At the r2SCAN+rVV10 level, LiClO<sub>2</sub> (space group C2/m, no. 12) shows an enthalpy of formation of -0.81 eV/atom.